Calculated properties

Compound	Symmetry	System	Functional	Remark	Result
IrNi3Si4	Cc, no. 9	+0.8% uniaxial strain along [001]	GGA-PBEsol	-	N(E) within ~0.4 eV of EF 0.259 states/eV per atom; strain energy 0.486 meV per atom; σ_uniaxial (tensile > 0) 1.885 GPa
ordered Sb2Se0.75Te0.25	P3m1, no. 156	-	GGA-PBEsol	doubtful	N(E) within ~0.4 eV of EF 0.447 states/eV per atom
NbW2MoS8	P3m1, no. 156	at 4 GPa	GFN1-xTB (tight binding)	-	N(E) within ~0.4 eV of EF 0.257 states/eV per atom
BaLaCuBO5	P4bm, no. 100	+1.5% shear strain between [001] and [100]	GGA-PBEsol	-	N(E) within ~0.4 eV of EF 0.102 states/eV per atom; strain energy 0.391 meV per atom; shear stress component 0.656 GPa
ZrMoCS	P-6m2, no. 187	-0.5% biaxial strain in the (0001) plane	AM05	-	N(E) within ~0.4 eV of EF 0.525 states/eV per atom
Mn4Ni3Pd	Im-3m, no. 229	at 8 GPa	DFT-LDA	-	N(E) within ~0.4 eV of EF 0.907 states/eV per atom; maximum local spin moment 2.914 Bohr magnetons
Nb3CS2	P-3m1, no. 164	at 9 GPa	LAK	-	N(E) within ~0.4 eV of EF 0.595 states/eV per atom
HfZr3Ti2N6	Cm	+1% biaxial strain in the (001) plane, other dimensions held	GGA-PBEsol	-	N(E) within ~0.4 eV of EF 0.384 states/eV per atom; strain energy 4.390 meV per atom; mean biaxial stress (tension positive) 6.190 GPa